First-principles data

[PBEsol] β-Y₂Si₂O₇ (space group C2/m), calcium substituting for yttrium, substituted fraction x = 1/6: substitution energy E_sub = 3.99 eV
[r²SCAN+rVV10] kotulskite (PdTe) (space group P63/mmc), Cl substituting for Te, 1 in 16 (remark: doubtful: it includes the strain energy of another functional's geometry): substitution energy E_sub = -0.11 eV
[PBEsol] Heusler TiCu₂Al, tantalum substituting for titanium, substituted fraction x = 1/8: substitution energy E_sub = 1.09 eV
[r²SCAN] orthorhombic Co₃PdNi₄ (space group Pmm2), gold substituting for cobalt (next to 6 Co, 2 Ni and 4 Pd), substituted fraction x = 1/12: substitution energy E_sub = 0.40 eV
[optB88-vdW] monoclinic WMoS₂Te₂ (space group Pm), antimony substituting for tellurium (site 2 of 4), substituted fraction x = 1/8 (remark: doubtful: it includes the strain energy of another functional's geometry): substitution energy E_sub = 1.07 eV
[PBEsol+D3(BJ)] orthorhombic Sr₂Cu₃O₅ (space group Cmmm), indium substituting for copper (site 1 of 2), substituted fraction x = 1/12 (remark: doubtful: it includes the strain energy of another functional's geometry): substitution energy E_sub = -0.96 eV
[PET-OMat-S (machine-learned potential)] rhombohedral Pd₃NiGa₄ (space group R3), gold substituting for nickel, substituted fraction x = 1/4: substitution energy E_sub = 0.16 eV
[HSE06] Hg2SeTe (space group R3m), Ag substituting for Hg (next to 4 Te), 1 in 16 (remark: doubtful: it includes the strain energy of another functional's geometry): substitution energy E_sub = 0.60 eV